DFT results

According to HISS, Ga-site Mg with added H close to the a-Al2O3/a-InGaZnO4 interface (2.3 Å from interface 1 on the amorphous InGaZnO4 side) (remark: one site in one model; shallow levels aren't counted; includes a wider rearrangement of the stack) has a most stable defect charge state with the Fermi energy at the amorphous InGaZnO4 valence-band edge of 2 e and a most stable charge state when E_F lies at the CBM of a-InGaZnO4 of 0.00 e.

According to HSE06, near-interface N_O with added F in a-SiO2/a-InGaZnO4 (model 2) (3.5 Å from interface 1 on the amorphous InGaZnO4 side) (remark: one site in one model; shallow levels aren't counted; includes a wider rearrangement of the stack) has a most stable defect charge state with the Fermi energy at the amorphous InGaZnO4 valence-band edge of 4 e and a most stable charge state when E_F lies at the CBM of a-InGaZnO4 of -2 e.